We ran r2SCAN+rVV10 on a freestanding (101)-oriented tetragonal ZrO₂ (P42/nmc) thin film with a thickness of 6 cation layers (orientation given for a 3.6 × 3.6 × 5.2 Å bulk cell, uncapped, magnesium doping in the second cation plane, 1 Mg in place of Zr with 1 oxygen vacancy per 45 Å² cell) (remark: this method missed its lab check; the doped film is only metastable with the dopants in the middle; includes a rearrangement of a face with the dopants in the middle) and found that its E_seg (vs. film center, < 0 favorable) is -1.034 eV per Mg.
We ran r2SCAN+rVV10 on an unsupported (110) slab of rutile TiO₂ (space group P42/mnm) containing 6 cation layers (2×1 surface cell, unpassivated surfaces, 1 Mg_Ti and 1 V_O per 38 Å² supercell, dopants in the first (outermost) cation layer) (remark: this method missed its lab check) and found that its E_seg (vs. film center, < 0 favorable) is -0.507 eV per Mg.